Computed values

Task: estimate the GGA-PBEsol result for AuPdSc2 (space group No. 123).
Answer: E_f -0.86 eV atom⁻¹

Q: What does r2SCAN+rVV10 give for Br7SrTa (space group No. 11) (remark: doubtful: it includes the strain energy of another functional's geometry)?
A: The E_f is -1.61 eV atom⁻¹.

Q: What does rev-vdW-DF2 give for NbPt2Te8W (space group No. 25)?
A: The E_f is -0.15 eV atom⁻¹.

Task: estimate the RPA@PBEsol result for CoFe2MnNi2 (space group No. 10) (remark: doubtful: it includes the strain energy of another functional's geometry).
Answer: E_f 0.07 eV atom⁻¹

Task: estimate the HSE result for FeCoPd4Pt10 (space group C2/m) (remark: doubtful: it includes the strain energy of another functional's geometry).
Answer: E_f -0.16 eV atom⁻¹

Q: What does revTPSS give for Nb2C (space group Pnnm) (remark: doubtful: it includes the strain energy of another functional's geometry)?
A: The E_f is -0.61 eV atom⁻¹.
In the lab, Nb2C (phase not stated) shows a formation enthalpy of -190 kJ/mol (298 K).

Task: estimate the PET-OMat-S (machine-learned potential) result for Co7W (space group No. 225).
Answer: E_f 0.07 eV atom⁻¹

Task: estimate the WC result for Au2Bi2ZrO4Se2 (space group I4/mmm) (remark: doubtful: it includes the strain energy of another functional's geometry).
Answer: E_f -1.30 eV atom⁻¹

Task: estimate the HSE result for Ti4CN (space group Cmmm) (remark: doubtful: it includes the strain energy of another functional's geometry).
Answer: E_f -1.12 eV atom⁻¹

Q: What does GGA-PBEsol give for AuGaPd2 (space group No. 131)?
A: The E_f is -0.43 eV atom⁻¹.

Q: What does MACE-MPA-0 (machine-learned potential) give for NaO6Ta2Ti (space group No. 225)?
A: The E_f is -2.44 eV atom⁻¹.

Task: estimate the GGA-PBEsol result for MgFeCl6 (space group R-3) (spins ferromagnetic).
Answer: E_f -1.01 eV atom⁻¹